DFT results

| Formula | Functional | Remark | Result |
|---|---|---|---|
| SiH2(ads) → SiH(ads) + H(ads) on NiSi(010) (Ni/Si termination, b < a < c) | rev-vdW-DF2 | the saddle has no imaginary mode on a rigid slab | transition-state Si–H bond length for the bond being broken 1.89 Å; net Bader charge of the adsorbate at the transition state -0.31 e; change in forward activation energy on including zero-point energy -0.04 eV |
| reaction SiH4* + Cl* → SiH3* + HCl* on Ni-terminated δ-Ni2Si(100) (axes b < a < c) | rev-vdW-DF2 | - | transition-state Si–H bond length for the bond being broken 3.00 Å; H···Cl distance in the TS geometry (bond making) 1.44 Å; absolute value of the transition-state imaginary frequency, frozen slab 62 cm^-1; net Bader charge of the adsorbate at the transition state 0.00 e; change in forward activation energy on including zero-point energy -0.08 eV |
| the reaction SiH3N(CH3)2* → SiH2N(CH3)2* + H* on Si-terminated NbSi2(10-12) | rev-vdW-DF2 | it probably has a faster way to split | transition-state Si–H bond length for the bond being broken 2.06 Å; absolute value of the transition-state imaginary frequency, frozen slab 551 cm^-1; net Bader charge of the adsorbate at the transition state -0.79 e; change in forward activation energy on including zero-point energy -0.06 eV |
| scission of SiH3CH2CHCH2* into SiH2CH2CHCH2* and H* on Si-terminated MnP-type RhSi(011) (cell axes ordered b < a < c) | rev-vdW-DF2 | it probably has a faster way to split; the saddle is mainly another motion than the bond's breaking | transition-state Si–H bond length for the bond being broken 1.50 Å; absolute value of the transition-state imaginary frequency, frozen slab 39 cm^-1; net Bader charge of the adsorbate at the transition state -0.72 e; change in forward activation energy on including zero-point energy 0.00 eV |
| SiH2OH(ads) → SiHOH(ads) + H(ads) on the Ru(0001) surface | rev-vdW-DF2 | - | transition-state Si–H bond length for the bond being broken 2.12 Å; absolute value of the transition-state imaginary frequency, frozen slab 195 cm^-1; net Bader charge of the adsorbate at the transition state 0.26 e; change in forward activation energy on including zero-point energy -0.03 eV |
| H atom transfer from adsorbed SiH2Br to the Si-terminated (112) surface of tetragonal MoSi2, leaving SiHBr* | rev-vdW-DF2 | - | transition-state Si–H bond length for the bond being broken 1.78 Å; absolute value of the transition-state imaginary frequency, frozen slab 323 cm^-1; net Bader charge of the adsorbate at the transition state -0.23 e; change in forward activation energy on including zero-point energy -0.06 eV |
| SiH2Cl(ads) → SiHCl(ads) + H(ads) on the Ir(111) surface | rev-vdW-DF2 | the saddle is mainly another motion than the bond's breaking | transition-state Si–H bond length for the bond being broken 1.51 Å; absolute value of the transition-state imaginary frequency, frozen slab 125 cm^-1; net Bader charge of the adsorbate at the transition state 0.48 e; change in forward activation energy on including zero-point energy -0.02 eV |
| the reaction SiH4* → SiH3* + H* on Si-terminated TaSi2(10-12) | rev-vdW-DF2 | - | transition-state Si–H bond length for the bond being broken 2.06 Å; absolute value of the transition-state imaginary frequency, frozen slab 502 cm^-1; net Bader charge of the adsorbate at the transition state -0.61 e; change in forward activation energy on including zero-point energy -0.06 eV |
| loss of one H atom from adsorbed SiHI2 to the surface, forming SiI2* and H*, on Si-terminated NiSi2(111) | rev-vdW-DF2 | a reactant or product has no intact minimum | transition-state Si–H bond length for the bond being broken 1.99 Å; absolute value of the transition-state imaginary frequency, frozen slab 321 cm^-1; net Bader charge of the adsorbate at the transition state -0.52 e; change in forward activation energy on including zero-point energy -0.10 eV |
| SiH3(ads) → SiH2(ads) + H(ads) on the Ni(111) surface | rev-vdW-DF2 | - | transition-state Si–H bond length for the bond being broken 1.99 Å; absolute value of the transition-state imaginary frequency, frozen slab 451 cm^-1; net Bader charge of the adsorbate at the transition state 0.31 e |
| SiH(CH3)2(ads) → Si(CH3)2(ads) + H(ads) on the Mo(110) surface | rev-vdW-DF2 | - | transition-state Si–H bond length for the bond being broken 2.05 Å; absolute value of the transition-state imaginary frequency, frozen slab 474 cm^-1; net Bader charge of the adsorbate at the transition state -0.48 e; change in forward activation energy on including zero-point energy -0.08 eV |
| cyclo[CH(SiH)CHCHCHCH]* dissociation to cyclo[CH(Si)CHCHCHCH]* + H* over the Sc/Si-terminated (010) surface of ScSi (indexed with c < a < b) | rev-vdW-DF2 | - | transition-state Si–H bond length for the bond being broken 2.66 Å; absolute value of the transition-state imaginary frequency, frozen slab 397 cm^-1; net Bader charge of the adsorbate at the transition state -1.30 e; change in forward activation energy on including zero-point energy -0.09 eV |
| *SiH3Br → *SiH2Br + *H on C54-TiSi2(111) (Si-terminated) | rev-vdW-DF2 | the saddle is mainly another motion than the bond's breaking | transition-state Si–H bond length for the bond being broken 1.71 Å; absolute value of the transition-state imaginary frequency, frozen slab 37 cm^-1; net Bader charge of the adsorbate at the transition state -0.47 e; change in forward activation energy on including zero-point energy -0.05 eV |
| the reaction SiH3F* → SiH2F* + H* on Si-terminated PtSi(011) (axes b < a < c) | rev-vdW-DF2 | - | transition-state Si–H bond length for the bond being broken 1.69 Å; absolute value of the transition-state imaginary frequency, frozen slab 156 cm^-1; net Bader charge of the adsorbate at the transition state -0.20 e; change in forward activation energy on including zero-point energy -0.03 eV |
| dissociation of cyclo[C(CH2CH3)(SiH)CHCHCHCH]* into cyclo[C(CH2CH3)(Si)CHCHCHCH]* and H* on the Si-terminated IrSi(011) surface (axes b < a < c) | rev-vdW-DF2 | - | transition-state Si–H bond length for the bond being broken 2.22 Å; absolute value of the transition-state imaginary frequency, frozen slab 313 cm^-1; net Bader charge of the adsorbate at the transition state -0.29 e; change in forward activation energy on including zero-point energy -0.05 eV |
| the reaction SiHCH3* → SiCH3* + H* on Si-terminated Mo3Si(110) | rev-vdW-DF2 | - | transition-state Si–H bond length for the bond being broken 2.45 Å; absolute value of the transition-state imaginary frequency, frozen slab 402 cm^-1; net Bader charge of the adsorbate at the transition state -0.26 e; change in forward activation energy on including zero-point energy -0.07 eV |
| decomposition of adsorbed SiHN(C(CH3)(NCH3))(CH3) to adsorbed SiN(C(CH3)(NCH3))(CH3) and adsorbed H over Co(0001) | rev-vdW-DF2 | - | transition-state Si–H bond length for the bond being broken 1.99 Å; absolute value of the transition-state imaginary frequency, frozen slab 533 cm^-1; net Bader charge of the adsorbate at the transition state -0.35 e; change in forward activation energy on including zero-point energy -0.11 eV |
| the reaction SiHCl3* → SiCl3* + H* on Si-terminated HfSi(210) (axes b < c < a) | rev-vdW-DF2 | it probably has a faster way to split | transition-state Si–H bond length for the bond being broken 1.78 Å; absolute value of the transition-state imaginary frequency, frozen slab 54 cm^-1; net Bader charge of the adsorbate at the transition state -1.05 e; change in forward activation energy on including zero-point energy -0.04 eV |
| the reaction SiH3F* → SiH2F* + H* on Co/Si-terminated CoSi(100) | rev-vdW-DF2 | it probably has a faster way to split | transition-state Si–H bond length for the bond being broken 2.46 Å; absolute value of the transition-state imaginary frequency, frozen slab 382 cm^-1; net Bader charge of the adsorbate at the transition state -0.29 e; change in forward activation energy on including zero-point energy -0.09 eV |
| SiH2OC(CH3)(CHC(CH3)(O))* → SiHOC(CH3)(CHC(CH3)(O))* + H* on the Ru/Si-terminated (110) surface of CsCl-type RuSi | rev-vdW-DF2 | - | transition-state Si–H bond length for the bond being broken 3.49 Å; absolute value of the transition-state imaginary frequency, frozen slab 505 cm^-1; net Bader charge of the adsorbate at the transition state -0.76 e; change in forward activation energy on including zero-point energy -0.09 eV |
| SiHCH3(ads) → SiCH3(ads) + H(ads) on the Cu(111) surface | rev-vdW-DF2 | - | transition-state Si–H bond length for the bond being broken 2.08 Å; absolute value of the transition-state imaginary frequency, frozen slab 453 cm^-1; net Bader charge of the adsorbate at the transition state 0.18 e; change in forward activation energy on including zero-point energy -0.08 eV |
| reaction of adsorbed SiH4 with adsorbed Br to form adsorbed SiH3 and adsorbed HBr on the Si-terminated (112) surface of WSi2 in the tetragonal structure | rev-vdW-DF2 | - | transition-state Si–H bond length for the bond being broken 1.80 Å; H···Br distance in the TS geometry (bond making) 1.86 Å; absolute value of the transition-state imaginary frequency, frozen slab 622 cm^-1; net Bader charge of the adsorbate at the transition state -0.34 e; change in forward activation energy on including zero-point energy -0.09 eV |
| loss of one H atom from adsorbed SiH3N(CH3)2 to the surface, forming SiH2N(CH3)2* and H*, on Si-terminated CoSi2(111) | rev-vdW-DF2 | the saddle is mainly another motion than the bond's breaking | transition-state Si–H bond length for the bond being broken 1.52 Å; absolute value of the transition-state imaginary frequency, frozen slab 232 cm^-1; net Bader charge of the adsorbate at the transition state -0.04 e; change in forward activation energy on including zero-point energy -0.05 eV |
| SiH3CH3* → SiH2CH3* + H* on Si-terminated TiSi(210) (b < c < a) | rev-vdW-DF2 | - | transition-state Si–H bond length for the bond being broken 2.15 Å; absolute value of the transition-state imaginary frequency, frozen slab 639 cm^-1; net Bader charge of the adsorbate at the transition state -0.70 e; change in forward activation energy on including zero-point energy -0.09 eV |
| reaction SiH2Br* → SiHBr* + H* on Si-terminated ZrSi2(021) (axes c < a < b) | rev-vdW-DF2 | - | transition-state Si–H bond length for the bond being broken 1.78 Å; absolute value of the transition-state imaginary frequency, frozen slab 355 cm^-1; net Bader charge of the adsorbate at the transition state -0.59 e; change in forward activation energy on including zero-point energy -0.10 eV |
| the reaction SiHCl2* → SiCl2* + H* on Si-terminated Mo5Si3(110) | rev-vdW-DF2 | - | transition-state Si–H bond length for the bond being broken 2.79 Å; absolute value of the transition-state imaginary frequency, frozen slab 629 cm^-1; net Bader charge of the adsorbate at the transition state -0.81 e; change in forward activation energy on including zero-point energy -0.06 eV |
| SiHCl3(ads) → SiCl3(ads) + H(ads) on the W(110) surface | rev-vdW-DF2 | it probably has a faster way to split; the saddle is mainly another motion than the bond's breaking | transition-state Si–H bond length for the bond being broken 1.48 Å; absolute value of the transition-state imaginary frequency, frozen slab 29 cm^-1; net Bader charge of the adsorbate at the transition state -0.08 e; change in forward activation energy on including zero-point energy 0.00 eV |